Relaxed structures from a DFT study of Au on W's site at the 1/2⟨111⟩ edge dislocation in W (Im-3m)

They can include metastable forms and reference structures, such as a clean host or a free molecule. Learned potentials proposed many of the starting structures, and made any amorphous part.

The defect in the dipole's cell (AuW608), relaxed in PBEsol with the first 430 atoms held:
609
Lattice="39.8148 0 0 0.4843 31.2347 -2.5757 0 0 7.7272" pbc="T T T"
W 19.298 15.622 -1.289
W 0.711 15.689 -1.291
W 3.355 15.82 -1.294
W 16.659 15.759 -1.286
W 6.01 15.929 -1.294
W 14.012 15.882 -1.284
W 8.679 15.984 -1.291
W 11.351 15.967 -1.287
W 0.592 20.234 -1.29
W 19.429 20.182 -1.291
W 3.272 20.339 -1.292
W 16.762 20.297 -1.286
W 5.967 20.417 -1.292
W 11.377 20.444 -1.288
W 14.076 20.389 -1.286
W 8.672 20.455 -1.29
W 3.152 24.807 -1.289
W 16.925 24.777 -1.291
W 5.909 24.88 -1.291
W 8.663 24.918 -1.29
W 11.415 24.911 -1.289
W 14.168 24.861 -1.289
W 19.92 29.047 -1.291
W 40.011 29.091 -1.287
W 3.028 29.21 -1.289
W 17.08 29.177 -1.29
W 5.849 29.31 -1.29
W 14.257 29.289 -1.29
W 8.653 29.368 -1.291
W 11.45 29.361 -1.29
W 5.374 9.097 -0.057
W 7.901 9.272 -0.063
W 0.574 0.068 -0.001
W 17.627 0.074 -0.002
W 3.426 0.197 -0.001
W 14.772 0.211 -0.003
W 6.273 0.311 -0.003
W 11.928 0.324 0
W 9.102 0.365 -0.002
W 26.237 4.12 -0.001
W 29.012 4.095 0
W 31.789 4.123 0.001
W 23.455 4.192 0
W 34.573 4.195 0
W 20.657 4.295 0.002
W 37.372 4.295 -0.003
W 0.37 4.408 -0.006
W 17.84 4.415 0.005
W 3.21 4.536 -0.01
W 14.991 4.553 0.006
W 6.105 4.687 -0.01
W 12.079 4.715 -0.001
W 9.093 4.819 0
W 23.569 8.638 -0.002
W 26.292 8.576 -0.002
W 29.019 8.553 -0.001
W 31.748 8.574 0.001
W 34.474 8.634 0.002
W 20.855 8.729 0.001
W 37.193 8.722 -0.002
W 18.154 8.838 0.008
W 39.901 8.827 -0.008
W 2.76 8.949 -0.023
W 15.489 8.968 0.026
W 10.375 9.293 0.041
W 29.024 13.022 -0.001
W 31.713 13.048 0.002
W 23.664 13.137 -0.005
W 26.338 13.055 -0.004
W 34.39 13.124 0.003
W 37.052 13.234 0.002
W 21.007 13.252 -0.003
W 18.364 13.384 -0.001
W 39.701 13.363 0
W 2.523 13.502 -0.004
W 15.731 13.528 0.002
W 5.157 13.643 -0.005
W 7.801 13.742 -0.004
W 13.098 13.666 0.002
W 10.452 13.753 0
W 18.472 17.949 0.001
W 39.592 17.923 -0.003
W 2.43 18.047 -0.005
W 5.097 18.148 -0.005
W 15.82 18.071 0.002
W 7.779 18.21 -0.003
W 10.468 18.217 0
W 13.151 18.166 0.002
W 18.644 22.481 -0.005
W 2.308 22.552 -0.002
W 5.031 22.632 -0.004
W 15.933 22.578 -0.001
W 7.758 22.681 -0.003
W 10.486 22.687 -0.001
W 13.212 22.651 0
W 18.875 26.91 -0.005
W 2.158 26.983 0
W 16.072 27.02 -0.002
W 4.952 27.076 -0.002
W 7.733 27.134 -0.003
W 10.508 27.145 -0.002
W 13.285 27.104 -0.001
W 38.972 31.217 -0.001
W 12.895 9.13 0.063
W 7.845 6.914 1.249
W 22.458 2.027 1.288
W 36.509 2.071 1.286
W 19.623 2.152 1.289
W 39.346 2.193 1.285
W 2.385 2.325 1.284
W 16.77 2.29 1.288
W 13.895 2.44 1.286
W 5.261 2.468 1.286
W 8.141 2.579 1.282
W 11.014 2.568 1.288
W 28.098 6.325 1.287
W 30.85 6.332 1.288
W 22.591 6.436 1.289
W 25.346 6.362 1.287
W 33.605 6.383 1.288
W 19.829 6.534 1.292
W 36.365 6.465 1.286
W 17.058 6.646 1.3
W 39.13 6.564 1.281
W 2.091 6.674 1.271
W 4.908 6.789 1.259
W 14.248 6.765 1.31
W 11.331 6.902 1.325
W 25.418 10.831 1.284
W 28.12 10.79 1.286
W 30.826 10.796 1.288
W 33.528 10.847 1.29
W 22.728 10.913 1.284
W 36.219 10.936 1.29
W 20.054 11.022 1.287
W 38.894 11.047 1.287
W 17.401 11.149 1.293
W 1.731 11.175 1.279
W 4.355 11.326 1.27
W 14.775 11.3 1.302
W 6.958 11.479 1.267
W 9.565 11.543 1.288
W 12.173 11.461 1.306
W 22.818 15.442 1.283
W 20.178 15.576 1.285
W 38.766 15.598 1.287
W 1.592 15.734 1.284
W 17.539 15.714 1.289
W 14.896 15.844 1.292
W 4.239 15.86 1.281
W 12.24 15.945 1.29
W 6.899 15.955 1.283
W 9.57 15.986 1.287
W 1.483 20.271 1.284
W 17.653 20.261 1.288
W 4.169 20.369 1.283
W 6.868 20.435 1.285
W 12.278 20.431 1.289
W 14.973 20.361 1.29
W 9.574 20.457 1.287
W 1.309 24.746 1.289
W 17.845 24.745 1.283
W 4.072 24.835 1.286
W 15.086 24.836 1.286
W 6.828 24.898 1.285
W 9.58 24.921 1.286
W 12.332 24.899 1.287
W 1.141 29.131 1.288
W 18.025 29.135 1.285
W 3.97 29.246 1.286
W 6.786 29.336 1.285
W 12.383 29.343 1.285
W 15.196 29.255 1.286
W 9.586 29.374 1.285
W 3.644 8.994 2.544
W 6.228 9.16 2.504
W 8.746 9.3 2.54
W 18.579 0.028 2.575
W 1.525 0.112 2.575
W 4.377 0.238 2.574
W 15.724 0.166 2.573
W 7.218 0.338 2.571
W 12.874 0.291 2.574
W 10.042 0.362 2.574
W 27.163 4.106 2.575
W 29.937 4.099 2.576
W 32.716 4.143 2.576
W 24.384 4.164 2.575
W 35.505 4.226 2.575
W 21.591 4.258 2.577
W 38.308 4.331 2.572
W 1.313 4.449 2.568
W 18.781 4.373 2.579
W 15.946 4.505 2.583
W 4.167 4.583 2.566
W 7.089 4.737 2.574
W 13.058 4.661 2.581
W 10.076 4.81 2.566
W 24.476 8.614 2.573
W 27.2 8.563 2.574
W 29.928 8.555 2.576
W 32.656 8.59 2.577
W 21.758 8.696 2.575
W 35.381 8.661 2.577
W 19.052 8.8 2.581
W 38.098 8.755 2.572
W 0.982 8.865 2.564
W 16.375 8.921 2.593
W 13.754 9.07 2.625
W 11.222 9.255 2.642
W 27.232 13.038 2.573
W 29.921 13.024 2.576
W 24.554 13.105 2.571
W 32.607 13.068 2.578
W 21.891 13.211 2.572
W 35.28 13.158 2.579
W 19.244 13.339 2.574
W 37.936 13.276 2.577
W 0.766 13.408 2.574
W 16.608 13.479 2.577
W 3.401 13.55 2.571
W 13.976 13.623 2.578
W 6.037 13.683 2.571
W 11.336 13.732 2.577
W 8.685 13.758 2.573
W 19.353 17.905 2.576
W 0.66 17.966 2.572
W 16.705 18.033 2.577
W 3.317 18.084 2.57
W 14.043 18.138 2.578
W 5.99 18.174 2.571
W 8.675 18.219 2.573
W 11.364 18.205 2.576
W 16.838 22.548 2.574
W 3.215 22.581 2.572
W 14.12 22.63 2.576
W 5.939 22.653 2.572
W 8.667 22.688 2.573
W 11.395 22.68 2.575
W 3.09 27.016 2.574
W 17.005 26.986 2.572
W 5.88 27.1 2.573
W 8.658 27.144 2.573
W 11.433 27.137 2.574
W 14.212 27.08 2.574
W 20.015 31.216 2.575
W 3.022 6.712 3.841
W 5.87 6.835 3.829
W 5.223 11.382 3.842
W 7.826 11.514 3.846
W 20.57 2.109 3.864
W 37.454 2.111 3.861
W 0.48 2.236 3.86
W 17.724 2.243 3.864
W 3.342 2.372 3.86
W 14.856 2.39 3.862
W 6.223 2.512 3.862
W 11.973 2.532 3.86
W 9.099 2.584 3.859
W 26.263 6.345 3.862
W 29.015 6.322 3.863
W 31.768 6.345 3.864
W 23.51 6.408 3.863
W 34.524 6.407 3.863
W 20.75 6.499 3.866
W 37.286 6.497 3.86
W 0.238 6.599 3.854
W 17.984 6.607 3.872
W 15.193 6.724 3.884
W 8.96 6.919 3.85
W 12.319 6.864 3.899
W 26.318 10.813 3.861
W 29.022 10.786 3.862
W 31.728 10.808 3.864
W 23.624 10.882 3.859
W 34.427 10.874 3.866
W 20.943 10.983 3.861
W 37.113 10.971 3.865
W 18.283 11.105 3.866
W 39.78 11.088 3.86
W 2.609 11.222 3.852
W 15.648 11.246 3.874
W 13.041 11.413 3.883
W 10.437 11.53 3.874
W 21.058 15.53 3.86
W 37.005 15.508 3.865
W 39.646 15.643 3.862
W 18.419 15.668 3.863
W 2.473 15.778 3.858
W 15.778 15.802 3.867
W 5.124 15.897 3.857
W 13.127 15.916 3.867
W 7.788 15.974 3.86
W 10.46 15.981 3.864
W 18.542 20.222 3.863
W 2.377 20.306 3.859
W 15.868 20.331 3.865
W 5.068 20.395 3.859
W 7.77 20.447 3.861
W 13.178 20.412 3.865
W 10.476 20.453 3.863
W 18.767 24.71 3.857
W 2.231 24.778 3.863
W 16.005 24.808 3.861
W 4.99 24.859 3.861
W 7.746 24.911 3.861
W 10.498 24.919 3.862
W 13.25 24.882 3.862
W 18.971 29.092 3.86
W 2.086 29.171 3.863
W 16.137 29.217 3.861
W 4.91 29.28 3.861
W 13.319 29.319 3.861
W 7.72 29.356 3.861
W 10.518 29.371 3.861
W 16.676 0.12 5.149
W 5.325 0.277 5.149
W 13.822 0.253 5.149
W 8.161 0.356 5.148
W 36.438 4.259 5.149
W 39.246 4.369 5.146
W 2.259 4.491 5.142
W 5.133 4.634 5.141
W 11.078 4.768 5.137
W 25.384 8.593 5.149
W 39.001 8.79 5.146
W 1.873 8.905 5.135
W 4.513 9.043 5.108
W 7.064 9.223 5.073
W 28.128 13.027 5.149
W 25.445 13.078 5.147
W 22.777 13.173 5.147
W 20.125 13.295 5.148
W 1.645 13.455 5.149
W 4.278 13.598 5.146
W 6.918 13.717 5.147
W 38.711 17.879 5.149
W 1.544 18.008 5.147
W 4.206 18.118 5.146
W 6.884 18.195 5.147
W 17.742 22.515 5.148
W 4.122 22.608 5.147
W 6.848 22.669 5.148
W 17.939 26.949 5.147
W 6.806 27.119 5.148
W 9.583 27.148 5.149
W 15.141 27.052 5.149
W 39.438 0.025 5.15
W 2.475 0.155 5.151
W 10.984 0.347 5.151
W 25.311 4.14 5.151
W 28.088 4.098 5.151
W 30.863 4.108 5.152
W 22.524 4.224 5.152
W 33.644 4.167 5.151
W 19.72 4.334 5.154
W 16.896 4.459 5.158
W 14.028 4.606 5.156
W 8.095 4.783 5.159
W 28.11 8.556 5.15
W 30.838 8.562 5.152
W 33.565 8.611 5.153
W 22.663 8.666 5.15
W 36.287 8.69 5.151
W 19.952 8.763 5.154
W 17.263 8.878 5.163
W 14.616 9.017 5.187
W 12.057 9.2 5.225
W 9.556 9.3 5.156
W 30.817 13.033 5.152
W 33.499 13.094 5.154
W 36.167 13.195 5.154
W 38.819 13.319 5.152
W 17.486 13.431 5.151
W 14.854 13.577 5.154
W 12.218 13.703 5.154
W 9.568 13.762 5.15
W 20.233 17.86 5.15
W 17.589 17.992 5.153
W 14.932 18.106 5.154
W 9.572 18.221 5.15
W 12.259 18.189 5.153
W 1.403 22.52 5.151
W 15.027 22.606 5.151
W 9.577 22.69 5.15
W 12.304 22.668 5.151
W 1.223 26.947 5.152
W 4.022 27.047 5.15
W 12.358 27.123 5.15
W 20.968 31.17 5.151
W 21.515 2.067 6.44
W 18.675 2.197 6.44
W 38.399 2.151 6.436
W 1.431 2.28 6.436
W 15.814 2.339 6.439
W 4.301 2.42 6.437
W 12.933 2.49 6.436
W 7.182 2.55 6.436
W 10.057 2.582 6.439
W 27.181 6.332 6.438
W 29.933 6.325 6.439
W 24.428 6.383 6.439
W 32.686 6.362 6.44
W 35.444 6.435 6.438
W 21.671 6.467 6.441
W 38.208 6.53 6.435
W 1.163 6.636 6.426
W 18.907 6.569 6.446
W 3.961 6.749 6.413
W 6.849 6.882 6.393
W 27.219 10.799 6.437
W 29.924 10.788 6.439
W 32.629 10.825 6.441
W 21.835 10.947 6.436
W 24.52 10.855 6.435
W 35.324 10.903 6.442
W 38.005 11.008 6.439
W 0.849 11.131 6.433
W 19.167 11.063 6.44
W 16.523 11.196 6.447
W 3.483 11.273 6.424
W 6.089 11.435 6.417
W 8.694 11.537 6.429
W 21.938 15.485 6.435
W 37.886 15.553 6.44
W 16.128 6.685 6.456
W 13.293 6.811 6.466
W 10.273 6.922 6.451
W 13.906 11.357 6.457
W 11.304 11.501 6.455
W 29.905 19.708 -1.275
W 27.301 19.75 -1.303
W 32.512 19.804 -1.263
W 24.693 19.89 -1.308
W 22.074 20.047 -1.297
W 35.12 19.964 -1.274
W 37.751 20.109 -1.283
W 28.149 24.266 -1.342
W 25.267 24.434 -1.321
W 34.64 24.49 -1.267
W 22.457 24.558 -1.306
W 37.438 24.606 -1.275
W 0.389 24.713 -1.285
W 19.686 24.674 -1.297
W 28.528 28.653 -1.297
W 31.414 28.688 -1.294
W 25.655 28.758 -1.287
W 34.293 28.819 -1.288
W 22.774 28.909 -1.29
W 37.163 28.963 -1.286
W 31.776 24.361 -1.242
W 26.542 22.048 -0.067
W 30.531 26.504 -0.052
W 26.381 17.544 -0.003
W 29.03 17.486 0.002
W 31.68 17.524 0.005
W 34.32 17.64 0.004
W 23.744 17.668 -0.004
W 21.112 17.813 -0.002
W 36.953 17.784 0.001
W 29.036 21.971 -0.004
W 23.977 22.224 -0.033
W 34.098 22.187 0.042
W 36.731 22.334 0.015
W 21.331 22.365 -0.012
W 39.414 22.451 0.004
W 27.497 26.476 0.01
W 24.551 26.647 -0.009
W 33.467 26.608 0.012
W 36.337 26.75 0.007
W 21.692 26.786 -0.008
W 39.166 26.874 0.003
W 27.609 30.896 -0.003
W 30.432 30.88 0.002
W 24.769 30.994 -0.001
W 33.267 30.961 -0.001
W 21.917 31.126 0
W 36.118 31.086 -0.002
W 31.551 22.013 0.075
W 25.277 1.926 1.287
W 28.079 1.869 1.288
W 30.874 1.886 1.287
W 33.683 1.961 1.289
W 25.47 15.329 1.282
W 28.136 15.264 1.285
W 30.807 15.27 1.291
W 33.473 15.344 1.293
W 36.124 15.463 1.291
W 28.168 19.73 1.272
W 30.775 19.739 1.31
W 25.559 19.831 1.267
W 33.383 19.849 1.31
W 22.95 19.996 1.276
W 35.995 20.013 1.299
W 20.314 20.138 1.284
W 38.634 20.152 1.29
W 26.217 24.374 1.252
Au 29.558 24.354 1.257
W 32.761 24.384 1.325
W 23.394 24.52 1.265
W 35.577 24.529 1.309
W 20.606 24.636 1.278
W 38.361 24.642 1.296
W 29.491 28.648 1.286
W 26.61 28.719 1.281
W 32.374 28.728 1.292
W 23.729 28.863 1.285
W 35.254 28.87 1.289
W 20.867 29.002 1.285
W 38.115 29.006 1.289
W 27.386 21.992 2.515
W 24.847 22.171 2.534
W 27.263 17.514 2.573
W 29.913 17.488 2.576
W 24.623 17.623 2.571
W 32.561 17.557 2.58
W 35.199 17.687 2.58
W 21.99 17.765 2.573
W 37.833 17.831 2.576
W 29.896 21.976 2.6
W 34.972 22.238 2.607
W 22.222 22.322 2.559
W 19.543 22.442 2.569
W 37.624 22.376 2.586
W 0.501 22.486 2.578
W 28.456 26.471 2.611
W 31.481 26.482 2.564
W 25.512 26.597 2.562
W 22.64 26.742 2.566
W 34.427 26.656 2.583
W 37.285 26.792 2.581
W 19.81 26.872 2.57
W 40.102 26.911 2.578
W 28.553 30.876 2.572
W 31.376 30.899 2.577
W 25.719 30.955 2.575
W 34.218 31.001 2.576
W 22.869 31.081 2.576
W 37.069 31.129 2.574
W 32.4 22.063 2.65
W 26.43 19.789 3.842
W 23.824 19.948 3.849
W 27.196 24.347 3.818
W 24.328 24.48 3.842
W 21.53 24.598 3.848
W 26.212 1.901 3.863
W 29.01 1.869 3.864
W 31.808 1.904 3.864
W 23.399 1.991 3.863
W 34.623 1.995 3.863
W 26.358 15.302 3.858
W 29.027 15.258 3.863
W 31.697 15.288 3.868
W 23.702 15.401 3.858
W 34.358 15.381 3.869
W 29.039 19.703 3.858
W 31.641 19.762 3.883
W 34.25 19.907 3.884
W 21.196 20.094 3.857
W 36.872 20.063 3.871
W 39.52 20.194 3.863
W 30.822 24.271 3.926
W 33.703 24.444 3.896
W 36.511 24.567 3.88
W 39.283 24.678 3.869
W 27.57 28.675 3.863
W 30.453 28.654 3.867
W 24.689 28.811 3.861
W 33.327 28.765 3.859
W 36.208 28.916 3.864
W 21.82 28.958 3.86
W 39.063 29.049 3.865
W 28.146 17.494 5.149
W 25.501 17.582 5.148
W 22.867 17.717 5.147
W 28.227 21.946 5.095
W 25.706 22.119 5.1
W 23.104 22.276 5.127
W 20.441 22.404 5.142
W 29.488 26.383 5.148
W 32.494 26.544 5.148
W 23.589 26.698 5.142
W 20.751 26.83 5.144
W 26.664 30.923 5.149
W 29.492 30.868 5.15
W 35.167 31.042 5.149
W 38.021 31.173 5.15
W 30.797 17.5 5.157
W 33.441 17.597 5.155
W 36.076 17.736 5.155
W 30.713 21.956 5.223
W 33.237 22.135 5.207
W 35.846 22.289 5.174
W 38.515 22.414 5.159
W 26.485 26.535 5.151
W 35.388 26.706 5.159
W 38.226 26.834 5.156
W 32.322 30.929 5.151
W 23.82 31.036 5.153
W 27.146 1.883 6.439
W 29.94 1.871 6.439
W 32.745 1.93 6.439
W 24.338 1.956 6.438
W 35.566 2.032 6.439
W 27.246 15.279 6.436
W 29.917 15.261 6.44
W 32.585 15.314 6.445
W 24.585 15.364 6.433
W 35.241 15.42 6.444
